compound  functional  remark  result
10^17.2 cm⁻³ Be-doped GaP from growth at 900 °C and anion share 0.2  VASP (PBEsol with hybrid band edges)  -  decimal logarithm of the hole number density per cubic centimetre 17.17; thermal ionisation energy of the acceptor 0.0392 eV; log₁₀(compensating charge density/cm⁻³) 12.29; supersaturation expressed as a chemical potential difference -0.980 eV
gallium-doped silicon grown at 600 °C with a dopant concentration of 10^20 cm⁻³  VASP (PBEsol with hybrid band edges)  -  decimal logarithm of the hole number density per cubic centimetre 19.99; thermal ionisation energy of the acceptor 0.0431 eV; supersaturation expressed as a chemical potential difference 0.525 eV
10^19 cm⁻³ Be-doped GaSe from growth at 900 °C and anion share 1  VASP (PBEsol)  -  decimal logarithm of the hole number density per cubic centimetre 18.37; thermal ionisation energy of the acceptor 0.115 eV; log₁₀(compensating charge density/cm⁻³) 17.07; supersaturation expressed as a chemical potential difference 0.176 eV
co-doped SiGe alloy (Ge fraction 20%, Ga doping 10^19.15/cm³, As doping 10^19.1/cm³, growth temperature 700 °C)  VASP (PBEsol with hybrid band edges)  -  decimal logarithm of the hole number density per cubic centimetre 18.19; thermal ionisation energy of the acceptor 0.0361 eV; supersaturation expressed as a chemical potential difference -0.0658 eV
850 °C-grown Si with 10^19.8/cm³ Ga doping and 10^18.4/cm³ Sb co-doping  VASP (PBEsol)  -  decimal logarithm of the hole number density per cubic centimetre 19.78; log₁₀(compensating charge density/cm⁻³) 18.01
tantalum-doped WS2 with a dopant concentration of 10^20.5 cm⁻³, annealed at 425 °C after growth at 950 °C, an anion share of 0.7 and a hydrogen partial pressure of 10^−3.5 bar  HSE06 defect energies with mass action  hydrogen from H2 or its compound with the anion, whichever gives it the lower chemical potential  decimal logarithm of the hole number density per cubic centimetre 20.50; supersaturation expressed as a chemical potential difference -0.0951 eV
ZnTe with 5% MgTe, doped with 10^17.1 cm⁻³ P, grown at 700 °C with anion share 0.45  VASP (PBEsol with hybrid band edges)  -  decimal logarithm of the hole number density per cubic centimetre 17.02; log₁₀(compensating charge density/cm⁻³) 13.07; supersaturation expressed as a chemical potential difference -0.452 eV
10^17 cm⁻³ Na-doped SnO from growth at 450 °C and anion share 0  HSE (33% exact exchange) defect energies in mass action  -  decimal logarithm of the hole number density per cubic centimetre 17.00; log₁₀ of the solubility C_sol in cm⁻³ 19.04; supersaturation expressed as a chemical potential difference -0.355 eV
GaAs-based alloy (GaSb fraction: 50%, dopant: Mg, doping level: 10^19.5/cm³, growth temp.: 550 °C, anion share: 0.3)  Ours   (r2SCAN)  -  decimal logarithm of the hole number density per cubic centimetre 19.50; thermal ionisation energy of the acceptor 0.0155 eV; log₁₀(compensating charge density/cm⁻³) 14.49; supersaturation expressed as a chemical potential difference 0.131 eV
magnesium-doped GaP with a dopant concentration of 10^16.75 cm⁻³, annealed at 550 °C after growth at 1000 °C, an anion share of 0.3 and a hydrogen partial pressure of 10^−1 bar  VASP (PBEsol with hybrid band edges)  -  decimal logarithm of the hole number density per cubic centimetre 16.74; thermal ionisation energy of the acceptor 0.0392 eV; log₁₀(compensating charge density/cm⁻³) 12.66; log₁₀ of the solubility C_sol in cm⁻³ 18.24; supersaturation expressed as a chemical potential difference -0.702 eV
GaAs with C doping at a level of 10^19.5 cm⁻³ (growth conditions: 550 °C, anion share 0.8)  VASP (PBEsol)  -  decimal logarithm of the hole number density per cubic centimetre 19.20; log₁₀(compensating charge density/cm⁻³) 18.72; supersaturation expressed as a chemical potential difference 1.78 eV
800 °C-grown Ge with 10^20.12/cm³ B doping and 10^19.1/cm³ Sb co-doping  VASP (PBEsol)  -  decimal logarithm of the hole number density per cubic centimetre 20.08; log₁₀(compensating charge density/cm⁻³) 18.89; log₁₀ of the solubility C_sol in cm⁻³ 19.54; supersaturation expressed as a chemical potential difference 0.229 eV
gallium-doped germanium with a dopant concentration of 10^20 cm⁻³, grown at 900 °C under a hydrogen partial pressure of 10^0 bar and subsequently annealed at 725 °C  VASP (PBEsol with hybrid band edges)  -  decimal logarithm of the hole number density per cubic centimetre 20.00; thermal ionisation energy of the acceptor 0.00817 eV
WSe2, doped with 10^20.7 cm⁻³ Nb, grown at 500 °C with anion share 0.6 and 10^0 bar of hydrogen, annealed at 500 °C  VASP (PBEsol with hybrid band edges)  -  decimal logarithm of the hole number density per cubic centimetre 20.70; log₁₀ of the solubility C_sol in cm⁻³ 21.35; supersaturation expressed as a chemical potential difference -0.112 eV
10^16.5 cm⁻³ Si-doped GaSb from growth at 700 °C and anion share 0.5  VASP (PBEsol with hybrid band edges)  -  decimal logarithm of the hole number density per cubic centimetre 18.51; log₁₀ of the solubility C_sol in cm⁻³ 19.77; supersaturation expressed as a chemical potential difference -0.835 eV
10^20.32 cm⁻³ Nb-doped MoTe2 from growth at 800 °C and anion share 0.85  Ours   (r2SCAN)  -  decimal logarithm of the hole number density per cubic centimetre 20.32; thermal ionisation energy of the acceptor 0.0649 eV; log₁₀ of the solubility C_sol in cm⁻³ 20.71; supersaturation expressed as a chemical potential difference -0.171 eV
CuI with 20% CuBr, doped with 10^16 cm⁻³ Li, grown at 270 °C with anion share 1  VASP (PBEsol with hybrid band edges)  -  decimal logarithm of the hole number density per cubic centimetre 18.96; log₁₀(compensating charge density/cm⁻³) 17.49
germanium alloyed with 50% silicon and grown at 900 °C with 10^19.6 gallium atoms per cubic centimeter  VASP (PBEsol with hybrid band edges)  -  decimal logarithm of the hole number density per cubic centimetre 19.60; thermal ionisation energy of the acceptor 0.0256 eV; supersaturation expressed as a chemical potential difference -0.318 eV
beryllium-doped GaSb with a dopant concentration of 10^18.35 cm⁻³, annealed at 400 °C after growth at 400 °C, an anion share of 1 and a hydrogen partial pressure of 10^−1 bar  VASP (PBEsol)  -  decimal logarithm of the hole number density per cubic centimetre 18.63; thermal ionisation energy of the acceptor 0.0100 eV; supersaturation expressed as a chemical potential difference -0.566 eV
MoS2, doped with 10^20.7 cm⁻³ Ta, grown at 800 °C with anion share 1 and 10^−4 bar of hydrogen, annealed at 675 °C  VASP (PBEsol with hybrid band edges)  hydrogen from H2 or its compound with the anion, whichever gives it the lower chemical potential  decimal logarithm of the hole number density per cubic centimetre 20.70; supersaturation expressed as a chemical potential difference 0.484 eV
magnesium-doped GaAs with a dopant concentration of 10^18.3 cm⁻³, annealed at 550 °C after growth at 720 °C, an anion share of 0.75 and a hydrogen partial pressure of 10^−1 bar  VASP (PBEsol)  -  decimal logarithm of the hole number density per cubic centimetre 18.30; thermal ionisation energy of the acceptor 0.0202 eV; log₁₀(compensating charge density/cm⁻³) 14.55; supersaturation expressed as a chemical potential difference -0.384 eV
900 °C-grown Ge with 10^20/cm³ Ga doping and 10^20.7/cm³ Sn co-doping  Ours   (r2SCAN)  -  decimal logarithm of the hole number density per cubic centimetre 20.00; thermal ionisation energy of the acceptor 0.00847 eV; supersaturation expressed as a chemical potential difference -0.213 eV
Ge with 45% Si, doped with 10^19.5 cm⁻³ Ga and 10^20 cm⁻³ Sn, grown at 900 °C  VASP (PBEsol with hybrid band edges)  -  decimal logarithm of the hole number density per cubic centimetre 19.50; thermal ionisation energy of the acceptor 0.0239 eV; log₁₀(compensating charge density/cm⁻³) 12.68; supersaturation expressed as a chemical potential difference -0.207 eV
10^20.53 cm⁻³ Zn-doped GaSb from growth at 700 °C and anion share 0.5  VASP (PBEsol with hybrid band edges)  -  decimal logarithm of the hole number density per cubic centimetre 20.52; thermal ionisation energy of the acceptor 0.0107 eV